Mo1 O6 Rb1 Te1 in P312, -1% uniaxial strain along [0001] | r²SCAN | calculated band gap Eg 0.00 eV